Calculated properties

formula & symmetry & system & functional & remark & result & experimental value \\
\hline
Ga$_2$CrSe$_4$ & P-3m1, #164 & - & TM & doubtful: it includes the strain energy of another functional's geometry & formation energy -0.51 eV per atom & - \\
AgLa$_5$S$_8$ & F-43m, #216 & - & TASK & - & electron effective mass 0.90 electron masses & - \\
VRu2Si & Fm-3m & at 2.5 GPa & DFT (LDA) & not the ground state; without LO-TO splitting & highest zone-center phonon 315 cm⁻¹ & - \\
SnSc$_2$ & I4/mmm, #139 & - & HISS & without LO-TO splitting & highest zone-center phonon 227 cm⁻¹ & - \\
Ga$_4$Co$_3$Ti & P4/mmm, #123 & on the lattice of MnCo3Ga4 & MACE-MPA-0 (machine-learned potential) & - & lowest optical phonon at the zone centre (negative if imaginary) 91.97 cm⁻¹ & - \\
oxygen & Cmcm, #63 & at 6 GPa & HSE06+D3 & - & lowest optical phonon at the zone centre (negative if imaginary) 124.7 cm⁻¹ & - \\
ZrCa$_6$Se$_8$ & Fm-3m, #225 & at 1 GPa & DFT (r2SCAN) & - & lowest optical phonon at the zone centre (negative if imaginary) 78.61 cm⁻¹; mean electronic relative permittivity 5.419; long-wavelength refractive index (mean over directions) 2.328; birefringence (extraordinary less ordinary index) 0.000 & - \\
K & Im-3m & +2% biaxial strain in the (001) plane, other dimensions held & optPBE-vdW & - & density of states within about 0.2 eV of the Fermi level 0.756 states/eV per atom; mean Fermi velocity 8.229 10⁵ m/s; Drude plasma energy (mean over directions) 4.160 eV; Drude plasma energy (in the basal plane) 4.163 eV; Drude plasma energy (along c) 4.153 eV; resistivity times mean free path, ρλ (mean over directions) 22.41 10⁻¹⁶ Ω m² & unstrained K (Im-3m): plasma energy 3.94 eV (from optical plasma edge, core polarisation neglected), plasma energy 3.9 eV; unstrained K (bcc, Im-3m): plasma energy 3.72 eV (optical) \\
bismuth telluroiodide & C2/m, #12 & - & HSE06+D3(BJ) & - & calculated smallest direct gap 1.522 eV & BiTeI (P-3m1): band gap 0.38 eV \\
PtBa$_2$H$_4$ & I4/mmm, #139 & - & BLYP+D3(BJ)-ATM & without LO-TO splitting & highest zone-center phonon 1982 cm⁻¹ & - \\
ordered BaMgSe$_{0.5}$S$_{1.5}$ & Pmm2, #25 & +2% uniaxial strain along [001], other dimensions held & WC & - & calculated smallest direct gap 2.022 eV & - \\
ordered AgGaS$_{0.5}$Te$_{1.5}$ & C2, #5 & at 1.5 GPa & DFT-PBEsol & - & volume 26.6 Å³ per atom & - \\
Ga4NP2As & Cm & +1.2% biaxial strain in the (001) plane & DFT (r2SCAN) & - & lattice constant a 12.45 Å; lattice constant b 3.779 Å; lattice constant c 6.418 Å; density 4.816 g/cm³; mean distance to the nearest neighbour 2.184 Å; shortest distance from P to its first shell of neighbours 2.304 Å & - \\
chromium tetraphosphide & Immm, #71 & - & PET-OMat-S (machine-learned potential) & - & volume 17.8 Å³ per atom & - \\
PbSr$_2$SiCl$_2$ & C2/c, #15 & - & DFT-PBEsol & doubtful: it relaxed to a cell whose proportions differ from the given one's by over 8% & volume 30.3 Å³ per atom & - \\
ordered RbAuSe$_{0.5}$Te$_{0.25}$S$_{0.25}$ & Imm2, #44 & - & PET-OMat-S (machine-learned potential) & - & volume 36.4 Å³ per atom & - \\